Calculations on a vacancy of Si next to interstitial H in β-Si3N4 in P63/m (charge -3, atom: N with 1 H at 1.03 Å and 2 Si at 1.68 Å, 1.0 Å from the defect) with DFT-r2SCAN yield a ground-state Bader charge of N of -2.08 e and a change in N Bader charge relative to the perfect crystal of 0.23 e.

Calculations on the (O_N + H_i) complex in hexagonal GaN (defect charge of 0) with DFT-r2SCAN yield a N Bader charge (one atom, 3.6 Å from the defect center) of -1.60 e, a mean Bader charge on 2 Ga atoms at 3.8 Å from the defect centre of 1.61 e and a N Bader charge (one atom, 4.1 Å from the defect center) of -1.62 e.

With r2SCAN on r2SCAN+rVV10 geometries, we obtain for an N atom (in C16H42N4Zr; bonded to 2 C and Zr; one of 2 alike) of reacted Zr(NEt2)4 (turned into C16H42N4Zr (with H2 from the slab, on O)) on OH-terminated α-cristobalite SiO2(101) bearing 4.9 single Si–OH groups per square nanometer (coverage = 0.61/nm2) (remark: other products may be lower) a ground-state Bader charge of N of -1.29 e, a Q_Bader of N (final state, incl. core-hole charge) of -1.20 e and an increase in the adsorbate's Bader electron population with the core hole (an overestimate of the charge transfer) of 0.10.

Calculations on an N atom (bonded to O and Co, and to 2 Ru and Al of the surface) of intact adsorbed Co(CO)3(NO) on bare RuAl(110) (coverage 1.00 per nm²) with r2SCAN on r2SCAN+rVV10 geometries (remark: at best metastable, as a reacted form is lower) yield a ground-state Bader charge of N of -0.52 e, a Q_Bader of N (final state, incl. core-hole charge) of -0.69 e and an increase in the adsorbate's Bader electron population with the core hole (an overestimate of the charge transfer) of 0.99.

Calculations on Ga on Al's site next to interstitial H in wurtzite AlN in P63mc (charge +1, atom: N with 1 H at 1.01 Å, 2 Al at 1.89 Å and 1 Ga at 1.95 Å, 1.0 Å from the defect) with DFT-r2SCAN yield a ground-state Bader charge of N of -1.78 e and a change in N Bader charge relative to the perfect crystal of 0.63 e.

With r2SCAN on r2SCAN+rVV10 geometries, we obtain for a surface N atom (bonded to 3 Ti, and to Hf of the adsorbate; level with the adsorbate-free surface's top heavy atom) beside the adsorbed product of the step N-H* + HfCl4 → N-HfCl3* + HCl on TiN(111), with a full layer of NH in the places of the next N (coverage 1.08 per nm²) (remark: an idealized termination; the product may have lower forms) a ground-state Bader charge of N of -1.55 e and a Q_Bader of N (final state, incl. core-hole charge) of -1.35 e.